Simulation summary

- Cs<sub>2</sub>Te (Fm-3m, #225), temperature: 300: Boltzmann equation in PET-MAD, on a structure that the potential relaxed and DFT didn't Tr(κ<sub>L</sub>)/3 at 300 K (BTE, ML interatomic potential) 0.97 W/(m·K), maximum directional lattice thermal conductivity κ<sub>lat</sub> at T = 300 K (BTE with MLIP force constants) 0.97 W/(m·K), lattice thermal conductivity along the least conductive direction at 300 K (BTE, machine-learned potential) 0.97 W/(m·K), ratio of κ<sub>L</sub> along the most conductive direction to that along the least conductive at 300 K (Boltzmann transport, ML interatomic potential) 1.00, isotopically pure mean κ<sub>L</sub> at 300 K (MLIP, BTE) 0.97 W/(m·K), phonon ⟨Γ/ω⟩ at 300 K (MLIP, BTE) 4.0 %
- SrAs<sub>2</sub>O<sub>6</sub> (P6<sub>3</sub>/mcm, #193), temperature: 300: Boltzmann equation in PET-MAD, on a structure that the potential relaxed and DFT didn't Tr(κ<sub>L</sub>)/3 at 300 K (BTE, ML interatomic potential) 14.32 W/(m·K), maximum directional lattice thermal conductivity κ<sub>lat</sub> at T = 300 K (BTE with MLIP force constants) 17.86 W/(m·K), lattice thermal conductivity along the least conductive direction at 300 K (BTE, machine-learned potential) 7.25 W/(m·K), ratio of κ<sub>L</sub> along the most conductive direction to that along the least conductive at 300 K (Boltzmann transport, ML interatomic potential) 2.46, isotopically pure mean κ<sub>L</sub> at 300 K (MLIP, BTE) 14.37 W/(m·K), phonon ⟨Γ/ω⟩ at 300 K (MLIP, BTE) 1.0 %
- wurtz-stannite CdLi<sub>2</sub>GeO<sub>4</sub>, temperature: 300: Boltzmann equation in PET-MAD, on a structure that the potential relaxed and DFT didn't Tr(κ<sub>L</sub>)/3 at 300 K (BTE, ML interatomic potential) 6.49 W/(m·K), maximum directional lattice thermal conductivity κ<sub>lat</sub> at T = 300 K (BTE with MLIP force constants) 9.07 W/(m·K), lattice thermal conductivity along the least conductive direction at 300 K (BTE, machine-learned potential) 4.42 W/(m·K), ratio of κ<sub>L</sub> along the most conductive direction to that along the least conductive at 300 K (Boltzmann transport, ML interatomic potential) 2.05, isotopically pure mean κ<sub>L</sub> at 300 K (MLIP, BTE) 6.67 W/(m·K), phonon ⟨Γ/ω⟩ at 300 K (MLIP, BTE) 1.7 %
- CuAl4Sb3Te2 (I-4m2), temperature: 300: Boltzmann equation in PET-MAD (on a structure that the potential relaxed and DFT didn't) Tr(κ<sub>L</sub>)/3 at 300 K (BTE, ML interatomic potential) 16.10 W/(m·K), maximum directional lattice thermal conductivity κ<sub>lat</sub> at T = 300 K (BTE with MLIP force constants) 17.60 W/(m·K), lattice thermal conductivity along the least conductive direction at 300 K (BTE, machine-learned potential) 13.2 W/(m·K), ratio of κ<sub>L</sub> along the most conductive direction to that along the least conductive at 300 K (Boltzmann transport, ML interatomic potential) 1.33, isotopically pure mean κ<sub>L</sub> at 300 K (MLIP, BTE) 16.60 W/(m·K), phonon ⟨Γ/ω⟩ at 300 K (MLIP, BTE) 0.5 %